Within HSE, Pb₂MnZr₆ in P6̄2m is found to have a calculated band gap of 0.00 eV.
a (010)-oriented TiCoScSi₂ surface in C2/m (5.8 Å film) was studied in HSE (remark: doubtful: it includes the strain energy of another functional's geometry), where its surface energy equals 2.39 J/m2.
The (100) surface of Ti2NbAl5 in I4/mmm (5.9 Å film) was studied in GGA-PBEsol, where its calculated band gap equals 0.00 eV.
Within rVV10, W-site Nb (next to 6 Se) in ordered W₀.₇₅Mo₀.₂₅S₀.₅Se₁.₅ in Cm (1 in 6) is found to have a substitution energy of -0.82 eV.
Within HISS, MnTiTe₈ in P422 (remark: doubtful: it relaxed to a cell whose proportions differ from the given one's by over 8%) is found to have a calculated band gap of 0.00 eV.
A neutral Te-on-Sb antisite (site 2 of 2) in Al5Sb3Te3 in Pmm2 (44-atom cell, from the pure elements) was studied in AM05 (remark: doubtful: it includes the strain energy of another functional's geometry), where its formation energy equals 0.64 eV.
O-site Si (4-fold site) in lead(IV) oxide in Pnma (1 in 16) was studied in GGA-PBEsol (remark: doubtful: the average over energy may be far from the value at the Fermi level itself, and can even change the other way), where its density of states within about 0.4 eV of the Fermi level equals 0.153 states/eV per atom.
Within r2SCAN+rVV10, a neutral Ti-site vacancy (site 1 of 2) in ordered TiMnRhGa₀.₅Al₀.₅ in P4̄m2 (32-atom cell) (remark: doubtful: the cells may be in different spin or electronic states, so their differences needn't come from the stated change) is found to have a density of states within about 0.4 eV of the Fermi level of 0.579 states/eV per atom, a spin polarisation near the Fermi level of -1.29 %, a net spin moment of the cell of 19.4 μB and a largest spin moment on one atom of 3.839 μB.
Within r²SCAN, W-site Nb in WTaGeSi₃ in P4mm (1 in 4) is found to have a substitution energy of -0.69 eV.
a (110)-oriented NiIrScY surface in F4̄3m (4.6 Å film) was studied in r²SCAN, where its surface energy equals 1.24 J/m2.
A neutral Ge-site vacancy (site 1 of 3) in AgIr₃Sr₂Ge₄ in C222 (30-atom cell, from the pure elements) was studied in HSE (remark: doubtful: it includes the strain energy of another functional's geometry), where its formation energy equals 2.19 eV.
Within GGA-PBEsol, V2Co3 in P21/m is found to have a density of states within about 0.4 eV of the Fermi level of 1.262 states/eV per atom.
Within r²SCAN, AlGa₂B₂As₅ in R3m is found to have a hole mass (harmonic mean over directions) of 0.188 m_e.
Within AM05, Cs substituting for K (9-fold site) in K3Ni2F7 in I4/mmm (1 in 6) (remark: not the ground state) is found to have a net spin moment of the cell of 8 μB and a largest spin moment on one atom of 1.687 μB.
chalcopyrite MgSiN2 in I-42d was studied in HSE, where its volume equals 10.5 Å³/atom.
The (110) surface of Sc5SiS4 in I4/m (5.8 Å film) was studied in HSE12s, where its calculated band gap equals 0.00 eV.